Simulation summary

crystal  system  method  remark  quadrupole coupling C_Q of ¹⁷O [MHz]
a-InGaZnO4 at a low density of 4.75 g/cm³  O atom (bonded to 1 In and 2 Ga; 3.08 Å from the defect) at an O vacancy (charge 0; the missing O was bonded to 1 In, 1 Ga and 1 Zn; nearest metals In at 1.7 Å, Ga at 1.7 Å, Zn at 2.4 Å, Ga at 3.0 Å and Zn at 3.7 Å)  HSE06 on r²SCAN geometries  such values missed their lab check; a learned potential made the glass  4.88